DFT results

monoclinic AlTl4F7 (C2/m)
functional: r²SCAN+rVV10
energy separation between the two highest valence bands: 0.12 eV

monoclinic Sm2CeCs2S6 (C2/m)
functional: r²SCAN+rVV10
energy separation between the two highest valence bands: 0.00 eV

monoclinic C10H9Cl4N3Pt (P2_1/m)
functional: r²SCAN+rVV10
energy separation between the two highest valence bands: 0.38 eV

CsTlBr4 (P212121)
functional: r²SCAN+rVV10
energy separation between the two highest valence bands: 0.00 eV

cubic VK3Te4 (I-43m)
functional: r²SCAN+rVV10
energy separation between the two highest valence bands: 0.00 eV

orthorhombic Cs2Se2S (Cmc2_1)
functional: r²SCAN+rVV10
energy separation between the two highest valence bands: 0.00 eV

monoclinic ErNaCl4 (P2/c)
functional: r²SCAN+rVV10
energy separation between the two highest valence bands: 0.06 eV

monoclinic Cu2AgCsSe2 (C2/m)
functional: r²SCAN+rVV10
energy separation between the two highest valence bands: 0.11 eV

rhombohedral Cs3B12H12Br (R-3m)
functional: DFT (r2SCAN)
energy separation between the two highest valence bands: 0.00 eV

monoclinic BiNaK2Br6 (P2_1/c)
functional: r²SCAN+rVV10
energy separation between the two highest valence bands: 0.00 eV

trigonal Sn2Rb2SbP (P3m1)
functional: r²SCAN+rVV10
energy separation between the two highest valence bands: 0.00 eV

triclinic C19H16O3 (P-1)
functional: r²SCAN+rVV10
energy separation between the two highest valence bands: 0.08 eV

LiIn2AsO6 (R3)
functional: DFT (r2SCAN)
energy separation between the two highest valence bands: 0.00 eV

cubic HgS (mercuric sulfide) (I-43m)
functional: r²SCAN+rVV10
energy separation between the two highest valence bands: 0.00 eV

K2In2Te3 (C2/m)
functional: r²SCAN+rVV10
energy separation between the two highest valence bands: 0.50 eV

monoclinic TaCdO3F (P2_1/m)
functional: DFT (r2SCAN)
energy separation between the two highest valence bands: 0.00 eV

PrZn3P3 (P63/mmc)
functional: DFT (r2SCAN)
energy separation between the two highest valence bands: 0.00 eV

monoclinic PaDyBa2S6 (P2_1/c)
functional: r²SCAN+rVV10
energy separation between the two highest valence bands: 0.00 eV

triclinic C20H10F2N2O2 (P-1)
functional: r²SCAN+rVV10
energy separation between the two highest valence bands: 0.73 eV

trigonal RhBa2KH8 (P-3m1)
functional: DFT (r2SCAN)
energy separation between the two highest valence bands: 1.79 eV

tetragonal CdCaK2As2 (P-4m2)
functional: r²SCAN+rVV10
energy separation between the two highest valence bands: 0.00 eV

monoclinic Zn2Ag2TeO6 (C2/m)
functional: DFT (r2SCAN)
energy separation between the two highest valence bands: 0.78 eV

Tb2SnS5 (Pbam)
functional: DFT (r2SCAN)
energy separation between the two highest valence bands: 0.13 eV

tetragonal SrCrO4 (strontium chromate) (I4_1/amd)
functional: DFT (r2SCAN)
energy separation between the two highest valence bands: 0.01 eV